crystal; space group; theory; result
PuCaNa2Cl8; No. 10; r²SCAN+rVV10; "distance between the nearest plutonium and chlorine atoms 2.59 angstrom; distance between the nearest calcium and chlorine atoms 2.61 angstrom; distance between the nearest sodium and chlorine atoms 2.66 angstrom"
Zr5SnSi2; I4/mcm; r2SCAN meta-GGA; "Si–Si nearest-neighbor distance 2.58 angstrom; distance between the nearest zirconium and silicon atoms 2.76 angstrom; distance between the nearest zirconium and tin atoms 3.00 angstrom"